Simulation summary

Formula & Case & Method & Remark & Result \\
\hline
SiH$_{3}$ adsorbed on Mo(110) already carrying 2.9 (CH$_{3}$)$_{3}$CN adsorbates per square nanometre & 1.75 nm² cell & rev-vdW-DF2 & an adsorbed state may be short-lived & net Bader charge of the adsorbate -0.64 e; ΔΦ (after minus before adsorption) 0.02 eV; highest-frequency harmonic mode of the adsorbate 2074 cm^-1 \\
CCHCCHCHO on the (0001) surface of ruthenium & - & rev-vdW-DF2 & - & net Bader charge of the adsorbate -1.23 e; ΔΦ (after minus before adsorption) at one adsorbate per 1.02 nm² -0.41 eV; highest-frequency harmonic mode of the adsorbate 3001 cm^-1 \\
WF$_{6}$ on dehydrated amorphous SiO$_{2}$ with strained, exposed Si and 1.4 free OH/nm² & coverage 0.69 per nm², intact & r²SCAN+rVV10 & one small patch, and a learned potential made the glass; the surface is metastable, as it has a lower form; at best metastable, as a reacted form is lower in r2SCAN+rVV10 & net Bader charge of the adsorbate -0.04 e; adsorption-induced vacuum level shift 0.01 eV \\
NH$_{3}$ on Rh(111) in the presence of preadsorbed EtCp (1.9 ligands/nm²) & 1.57 nm² cell & rev-vdW-DF2 & - & net Bader charge of the adsorbate 0.15 e; ΔΦ (after minus before adsorption) -0.26 eV; highest-frequency harmonic mode of the adsorbate 3444 cm^-1 \\